We ran LAK on r2SCAN geometries on an O atom (bonded to 2 In and 2 Zn; 3.04 Å from the defect) at an O vacancy holding two H (charge 0; as two H on metals; the missing O was bonded to 1 In and 2 Ga; nearest metals Ga at 1.6 Å, In at 2.2 Å, Ga at 2.5 Å, Zn at 2.9 Å and Ga at 3.6 Å) in InGaZnO4 (amorphous, low density, 5.53 g/cm³) (remark: such values missed their lab check; a learned potential made the glass) and found that its nuclear quadrupole coupling constant C_Q of ¹⁷O is -4.29 MHz.